* IrSn [P3̄m1], neutral Sn on the Ir site, 36-atom supercell: PBE density of states within about 0.4 eV of the Fermi energy 0.443 states/eV per atom
* Y₃Au₄ [R3̄]: PBEsol density of states within about 0.4 eV of the Fermi energy 0.610 states/eV per atom
* Mn [Fm3̄m]: WC density of states within about 0.4 eV of the Fermi energy 1.411 states/eV per atom
* Sn₅Ge [P1]: PBEsol+D3(BJ) (remark: doubtful) density of states within about 0.4 eV of the Fermi energy 0.117 states/eV per atom
* Ca₂CdGe [Fmmm], Hf replacing Ca (14-fold site), 12.5% Hf substitution: AM05 density of states within about 0.4 eV of the Fermi energy 0.468 states/eV per atom
* Sn₃Si₄Ge [Cm]: SCAN density of states within about 0.4 eV of the Fermi energy 0.147 states/eV per atom, ΔE_mix vs. Cm Sn₃Ge₅ and Cm Sn₃Si₅ 8.357 meV per atom
* L10 NiCu, Mn replacing Cu, 1 in every 16 substituted: PBE (remark: doubtful) density of states within about 0.4 eV of the Fermi energy 1.091 states/eV per atom, spin polarisation in the vicinity of the Fermi level -15.77 %
* PdGa₅ [I4/mcm]: PBEsol (remark: doubtful) density of states within about 0.4 eV of the Fermi energy 0.242 states/eV per atom
* PtTe [R-3m], neutral Pt vacancy, under -1% of biaxial strain in the (0001) plane, 28-atom cell: PBEsol density of states within about 0.4 eV of the Fermi energy 0.476 states/eV per atom
* TaVN₂ [P6̄], Nb replacing Ta (site 1 of 3), 11.1% Nb substitution: PBEsol density of states within about 0.4 eV of the Fermi energy 0.242 states/eV per atom
* TaWMo2P4 [Cm], neutral P vacancy (next to 3 Mo and 3 W), 24-atom cell: PBE density of states within about 0.4 eV of the Fermi energy 0.550 states/eV per atom
* Ti2SiGe [P-6m2]: PBEsol density of states within about 0.4 eV of the Fermi energy 0.582 states/eV per atom
* ZrOsP [P-62m]: LAK density of states within about 0.4 eV of the Fermi energy 0.429 states/eV per atom
* W₄MoN₅ [Amm2], S replacing N (site 3 of 5), 10% S substitution: LDA density of states within about 0.4 eV of the Fermi energy 0.480 states/eV per atom
* TiTaNi₄ [F4̄3m], Hf replacing Ti, 1 in every 4 substituted: PBE density of states within about 0.4 eV of the Fermi energy 1.234 states/eV per atom, spin polarisation in the vicinity of the Fermi level 7.28 %, max. atomic spin moment ms 0.266 Bohr magnetons
* Ni₆CuIn₂Au₃ [Pmm2]: PBE density of states within about 0.4 eV of the Fermi energy 0.799 states/eV per atom